Calculated properties

r²SCAN gives the (301) facet of BiInTe (Pnma, No. 62) (remark: perhaps lowered by a distortion) a surface energy of 0.37 J/m2.
r²SCAN predicts that the (10-12) facet of Zr3Nb2Ge3 (P6_3/mcm, No. 193) has a surface energy of 2.08 J/m2.
r²SCAN predicts that the (001) facet of Mg2Ag (I4/mmm, No. 139) has a surface energy of 0.78 J/m2.
r2SCAN+rVV10 gives the (11-20) facet of ordered Mg0.5Hg0.5Te0.5Se0.5 (R3m, No. 160) a surface energy of 0.36 J/m2.
r²SCAN predicts that the (010) surface of Hf2ZrZnN (Cmcm) has a surface energy of 2.14 J/m2.
r²SCAN predicts that the (301) facet of Sc2Al3 (Fdd2, No. 43) has a surface energy of 1.57 J/m2.
r²SCAN predicts that the (11-21) facet of W5N6 (P6_3/mcm, No. 193) has a surface energy of 2.77 J/m2.
r2SCAN+U gives the (20-21) facet of Ba3Fe2WO9 (P6_3mc, No. 186) (remark: may be polar) a surface energy of 1.08 J/m2.
r²SCAN gives the (111) surface of Sc5O (C2/c) a surface energy of 1.28 J/m2.
r²SCAN gives the (10-10) facet of Zr4GaC3 (P6_3/mmc, No. 194) a surface energy of 1.93 J/m2.
r²SCAN predicts that the (121) facet of Ga4SnSb2Se (I-4, No. 82) has a surface energy of 0.56 J/m2.
r2SCAN+rVV10 gives the (10-11) surface of Sc7P3 (P63mc) a surface energy of 1.49 J/m2.
r2SCAN+rVV10 predicts that the (110) facet of ZnZrNb2O8 (P2, No. 3) has a surface energy of 1.60 J/m2.
r²SCAN predicts that the (10-11) facet of ThZr2Co9 (R-3m, No. 166) has a surface energy of 2.03 J/m2.
r²SCAN predicts that the (010) facet of Mn3Co3Ga2 (Pmmm, No. 47) has a surface energy of 1.95 J/m2.
r²SCAN gives the (21-31) surface of La3ScO6 (R-3) a surface energy of 0.99 J/m2.
r²SCAN gives the (221) facet of Nb6AlSn (Pm-3, No. 200) a surface energy of 2.06 J/m2.
r²SCAN gives the (211) facet of NdPd2O4 (I4_1/a, No. 88) a surface energy of 1.36 J/m2.
r²SCAN predicts that the (001) facet of Tb5As4S (I4/m, No. 87) has a surface energy of 0.74 J/m2.
r2SCAN+U predicts that the (311) facet of MgMnCr4O8 (F-43m, No. 216) (remark: may be polar) has a surface energy of 1.96 J/m2.
r²SCAN gives the (001) surface of Ga8SiO14 (Pmc21) (remark: perhaps lowered by a distortion) a surface energy of 1.11 J/m2.
r2SCAN+rVV10 predicts that the (010) facet of ZnAlON (Pmc2_1, No. 26) has a surface energy of 1.95 J/m2.
r2SCAN+U gives the (11-3) facet of NiIn2GeO6 (P2_1/c, No. 14) a surface energy of 1.36 J/m2.
r²SCAN predicts that the (301) facet of HfZr2Si2 (P4/mbm, No. 127) has a surface energy of 2.22 J/m2.